Calculations on a two-dimensional (2D) nanosheet of rhombohedral Sb2Se2Te [R3m] (1L nanosheet) with HSE03 yield a computed energy gap of 0.96 eV.
Calculations on Sc4InN5 [C2/m] with DFT-LDA (remark: doubtful: it includes the strain energy of another functional's geometry) yield an enthalpy of formation of -2.08 eV/atom.
Calculations on trigonal Ge7Si5 [P3m1] with MACE-MPA-0 (machine-learned potential) yield an enthalpy of formation of 0.01 eV/atom.
Calculations on a neutral Ir vacancy in TiIrO4 [Cmmm] (24-atom cell, from the pure elements) with LAK (remark: doubtful: it includes the strain energy of another functional's geometry) yield an E_f of 4.70 eV.
Calculations on HfWO4 [Pc] with AM05 (remark: doubtful: it includes the strain energy of another functional's geometry) yield a mixing enthalpy with respect to P21/c HfO2 and P21/c WO2 of 66.28 meV/atom.
With DFT-LDA, we obtain for a two-dimensional (2D) nanosheet of rhombohedral ordered InSe0.5S0.5 [R3m] (layer count 2) a conduction-band effective mass of 0.17 mₑ.
Calculations on tetragonal tantalum tetratelluride(100) [P4/mcc] (13.2 Å thick) with PET-MAD-S 1.6 (machine-learned potential) yield a surface energy σ of 0.05 J/m2.
Calculations on trigonal Al2InGa3As6 [P31m] with GGA-PBEsol yield a highest phonon frequency at q = 0 for the cell used in the calculation of 360.6 cm-1 and a mixing enthalpy with respect to P3m1 InGaAs2 and P3m1 AlGaAs2 of -4.886 meV/atom.